DFT results

Calculations on the Li_Al-Hᵢ associate in wurtzite AlN in P6₃mc (charge +1, spin 1, about Cs symmetry, nucleus: H with 1 N at 1.02 Å and 1 Li at 1.91 Å, part of the defect, 2.75 Å from the atom with the most spin) with DD-PBE0 on HSE06 geometries (remark: the ground state is unsure) yield a ¹H isotropic hyperfine coupling constant of 1.40 MHz, a ¹H dipolar hyperfine coupling T (A∥ = a_iso + 2T) of 1.63 MHz and a spin density integrated over the atom's Voronoi cell of 0.009 electrons. Calculations on a Hᵢ center in ZrSiO₄ in I4₁/amd (charge 0, spin 1/2, about C1 symmetry, nucleus: H with 1 O at 0.99 Å and 1 Zr at 2.53 Å, part of the defect, 2.53 Å from the atom with the most spin) with PBEsol on HSE06 geometries (remark: this charge is never the stable one) yield a ¹H isotropic hyperfine coupling constant of 8.71 MHz, a ¹H dipolar hyperfine coupling T (A∥ = a_iso + 2T) of 3.15 MHz and a spin density integrated over the atom's Voronoi cell of 0.016 electrons. Calculations on the As_Ge-Hᵢ associate in rutile GeO₂ (charge +1, spin 1/2, about C1 symmetry, nucleus: H with 1 O at 0.99 Å, part of the defect, 2.52 Å from the atom with the most spin) with PBEsol on HSE06 geometries (remark: this charge is never the stable one) yield a ¹H isotropic hyperfine coupling constant of -5.37 MHz, a ¹H dipolar hyperfine coupling T (A∥ = a_iso + 2T) of 4.43 MHz and a spin density integrated over the atom's Voronoi cell of 0.003 electrons.